Simulation summary

compound & symmetry & theory & net magnetization [Bohr magnetons per atom] & expt. \\
\hline
CsCuI$_2$ & I$\bar{4}$2d & DFT (r2SCAN) & 0.0 & - \\
BaCoTeO6 & P312 & r²SCAN+U & 0.0 & - \\
AlMoO2(OH)2 & Fdd2 & DFT (r2SCAN) & 0.0 & - \\
Ba$_4$B$_2$ON$_4$ & Cmce & DFT (r2SCAN) & 0.0 & - \\
RbY2H6 & I4/mmm & DFT (PBE) & 0.0 & - \\
CsMgBi & P4/nmm & HSEsol & 0.0 & - \\
TaBi & P4/nmm & DFT (PBE) & 0.0 & - \\
scheelite RbTcO$_4$ & - & DFT (PBE) & 0.0 & - \\
Ni$_3$Fe$_2$O$_6$ & C2/m & r²SCAN+U & 0.7 & - \\
Na$_3$VO$_4$ & Pmn2$_1$ & r²SCAN+U & 0.0 & - \\
LiYSbH & P$\bar{6}$m2 & DFT (PBE) & 0.0 & - \\
K$_3$Os$_2$Ta$_2$O$_{13}$ & I4/mmm & DFT (r2SCAN) & 0.0 & - \\
MnNiAs & P63mc & DFT (PBE) & 1.3 & - \\
PbO & Cmcm & DFT (r2SCAN) & 0.0 & - \\
ScFe3Co2 & P6/mmm & DFT (PBE) & 1.6 & - \\
La$_3$YFe$_4$O$_{12}$ & Pm & r²SCAN+U & 0.0 & - \\
NaGa$_2$AlF$_6$ & Fm$\bar{3}$m & DFT (r2SCAN) & 0.0 & - \\
FeF$_2$ & I4$_1$/amd & r²SCAN+U & 0.0 & FeF2 (amorphous): saturation moment per atom = 1.3 μB (film, approximate; saturated at high field, below 21 K, magnetization) \\
BaGa2SiSe6 & P1 & r²SCAN+rVV10 & 0.0 & - \\
RaGa$_2$Cl$_8$ & I$\bar{4}$ & optB86b-vdW & 0.0 & - \\
Hf$_2$GeSiO$_8$ & I$\bar{4}$ & DFT (r2SCAN) & 0.0 & - \\
Sr$_4$SiI$_4$ & P2$_1$/m & r²SCAN+rVV10 & 0.0 & - \\
Fe$_2$Co$_4$AlAs & P4/mmm & DFT (r2SCAN) & 1.5 & - \\
Pt$_5$GeSi & P4/mmm & DFT (r2SCAN) & 0.0 & - \\
MgSi(OH)$_6$ & R3 & r²SCAN+rVV10 & 0.0 & - \\
VFe2Rh & F-43m & DFT (r2SCAN) & 1.2 & - \\
LaAs$_2$ & P2$_1$/c & r²SCAN+rVV10 & 0.0 & - \\
K$_{2}$RbBr$_{3}$ & I4/mmm & r²SCAN+rVV10 & 0.0 & - \\
Ti$_2$B$_2$N & R$\bar{3}$m & DFT (PBE) & 0.0 & - \\
CaCN2 & P3121 & DFT (r2SCAN) & 0.0 & - \\
TiMo & Fd$\bar{3}$m & DFT (r2SCAN) & 0.5 & - \\
Lu$_4$MgCo$_2$Cd$_2$ & P2/m & DFT (r2SCAN) & 0.2 & - \\